* (110)-oriented CaYAuSn surface (F-43m, no. 216), 5.2 Å thick film: r2SCAN+SOC electron affinity (EA) 3.05 eV
* Pb4S3Se (P21/m), (010) surface, 4.2 Å film: HSE06 electron affinity (EA) 2.87 eV
* Hf2ZrTiSe8, 2D sheet: HSE12 electron affinity (EA) 4.96 eV
* CsO3 (P21/c), (001) surface, 3.9 Å film: HSE06 (remark: doubtful: this k-mesh is coarse for a metal) electron affinity (EA) 3.79 eV
* (010)-oriented GaO surface (Immm, no. 71), 6.0 Å thick film: r2SCAN+D3(BJ) electron affinity (EA) 2.89 eV
* (110)-oriented TiVO4 surface (C222_1, no. 20), 13.8 Å thick film: HSEsol electron affinity (EA) 4.64 eV
* InCrO3 (Pnma), (001) surface, 5.2 Å film: HSE06 (remark: not the ground state) electron affinity (EA) 4.19 eV
* Ga3TeSeS, aluminum on the gallium site (Al_Ga) (next to 1 Ga, 1 S and 2 Te) in a sheet, 5.56% Al-doped: PBEsol (remark: doubtful) electron affinity (EA) 3.77 eV